Calculated properties

## Ga(010) on SiC(11−20) (4H structure)
r2SCAN+rVV10 with HSE06 band edges results
n-SBH: 1.67 eV

## aluminum(111)/SrVO₃(110) interface
r2SCAN+rVV10 results
metal–substrate distance: 1.65 angstrom

## gallium nitride (0001̄)/Pt₃Ga interface
r2SCAN with HSE06 band edges results
remark: this method failed its lab check
n-SBH: 2.10 eV
p-SBH: 1.05 eV

## 4H-SiC(0001̄)/PtCoO₂ interface
r2SCAN with HSE06 band edges results
remark: this method failed its lab check
n-SBH: 1.58 eV
p-SBH: 1.56 eV

## 4H-SiC(0001)/dizirconium silicide interface
r2SCAN with HSE06 band edges results
remark: this method failed its lab check
n-SBH: 1.45 eV
p-SBH: 1.68 eV

## silicon(110)/rhodium interface
r2SCAN results
energy per unit interface area: -4.01 J/m^2

## gallium phosphide (110)/Zr₂Pd interface
r2SCAN with HSE06 band edges results
remark: this method failed its lab check
n-SBH: 0.96 eV
p-SBH: 1.28 eV

## 4H-SiC(0001̄)/NiGa interface
r2SCAN with HSE06 band edges results
remark: this method failed its lab check
n-SBH: 1.66 eV
p-SBH: 1.47 eV

## AlGaAs₂(001)/hafnium carbide interface
r2SCAN results
energy per unit interface area: 0.74 J/m^2

## orthorhombic Pd₂B(010) grown on orthorhombic germanium selenide (100)
r2SCAN+rVV10 results
remark: this method failed a lab check: work of separation
ideal work of separation: 1.27 J/m^2

## cubic PdCu₃(100) grown on hexagonal cadmium selenide (112̄0)
r2SCAN+rVV10 results
shortest distance across the interface: 2.43 angstrom
interface dipole: 0.37 eV

## tetragonal copper dialuminide (101) grown on cubic scandium nitride (100)
r2SCAN+rVV10 results
shortest distance across the interface: 1.90 angstrom
interface dipole: 1.59 eV

## sodium niobate/silver niobate heterojunction on AgNbO₃(001)
a dielectric-dependent hybrid + spin-orbit coupling results
valence band offset of NaNbO₃ with respect to AgNbO₃: -0.817 eV
calculated band gap E_g of NaNbO₃: 3.392 eV
calculated band gap E_g of AgNbO₃: 2.263 eV

## tetragonal tungsten disilicide (101) grown on hexagonal zirconium(0001)
r2SCAN+rVV10 results
ideal work of separation: 4.23 J/m^2
shortest distance across the interface: 2.63 angstrom
Φ(WSi₂) − Φ(Zr): 0.80 eV

## tetragonal pentamolybdenum trisilicide (110) grown on trigonal hafnium diselenide (0001)
r2SCAN+rVV10 results
remark: this method failed a lab check: work of separation
ideal work of separation: 0.90 J/m^2

## hexagonal PtSb(101̄0)/orthorhombic silicon diselenide (010) stack
r2SCAN+rVV10 with HSE06 band edges results
remark: this method failed a lab check: a barrier's change between two metals on one substrate
n-SBH: 0.96 eV
p-SBH: 1.70 eV

## MoIr on CdTe(110)
r2SCAN with HSE06 band edges results
remark: this method failed its lab check
n-SBH: -0.09 eV
p-SBH: 1.34 eV

## interface between amorphous Hf₀.₆Zr₀.₄O₂ and SiGe
dielectric-dependent PBE0 results
remark: a learned potential made the glass; this method failed its lab check
calculated insulator band gap: 5.797 eV

## boron arsenide (001)/TaPd₃ interface
r2SCAN results
energy per unit interface area: 0.91 J/m^2

## hexagonal tungsten carbide (101̄0)/cubic silver chloride (100) stack
r2SCAN+rVV10 with HSE06 band edges results
remark: this method failed a lab check: a barrier's change between two metals on one substrate
n-SBH: 1.75 eV
p-SBH: 0.61 eV

## hexagonal holmium(101̄0) grown on orthorhombic Ba₃GeO(010)
r2SCAN+rVV10 results
remark: this method failed a lab check: work of separation
ideal work of separation: 1.24 J/m^2

## HfW2 on 6H-SiC(000-1)
r2SCAN with HSE06 band edges results
remark: this method failed its lab check
n-SBH: 1.28 eV
p-SBH: 1.63 eV

## La0.5Y0.5LuO3/SrHfO3 on BaSnO3(001)
a dielectric-dependent hybrid + spin-orbit coupling results
remark: this method failed a lab check: barrier for electrons
conduction band offset of SrHfO₃ with respect to La₀.₅Y₀.₅LuO₃: -0.912 eV

## orthorhombic lanthanum rhodate (100)/cubic SiGe(110) junction
r2SCAN+rVV10 with HSE06 band edges results
valence band offset of LaRhO₃ with respect to SiGe: -1.27 eV
conduction band offset of LaRhO₃ with respect to SiGe: -0.13 eV